Calculated properties

[NbOF₂(OH)₃]2- (solvent: water), geometry: octahedral, multiplicity: 1 by ωB97M-V/SMD//B3LYP-D4 with no outer waters => IAO charge on Nb 1.85 e, average net charge per F ligand from IAO population analysis -0.70 e, IAO partial charge on the oxo oxygen -0.81 e, average intrinsic atomic orbital (IAO) charge per OH ligand -0.55 e, net atomic charge of the most positive H from IAO population analysis 0.381 e
aqueous [NbOCl(OH)4]²⁻, distorted octahedral, singlet by ωB97M-V/SMD//B3LYP-D4 with no outer waters => IAO charge on Nb 1.76 e, IAO-derived charge of ligand Cl -0.81 e, average intrinsic atomic orbital (IAO) charge per OH ligand -0.55 e, IAO partial charge on the oxo oxygen -0.77 e, net atomic charge of the most positive H from IAO population analysis 0.382 e